Computed values

| crystal | symmetry | system | functional | surface energy [J/m2] |
|---|---|---|---|---|
| tetragonal Mg4Au5Hg2(001) surface | I4/mmm | - | r2SCAN | 0.47 |
| KPt4Ge12 | Im-3 | (110) surface | r2SCAN | 0.88 |